According to MVS, Yb2Pd2In (P4/mbm) has a DOS within ~0.4 eV of E$_{F}$ of 0.421 states/eV per atom.